DFT results

Task: estimate the MACE-MPA-0 (machine-learned potential) result for tetragonal TaTiRu2 (P4/mmm).
Answer: lowest zone-centre optic mode frequency (negative when imaginary) 99.41 1/cm

Task: estimate the DFT (LDA) result for CaCdF4 (P4/mmm) (+0.8% biaxial strain in the (100) plane) (remark: doubtful).
Answer: lowest zone-centre optic mode frequency (negative when imaginary) 143.6 1/cm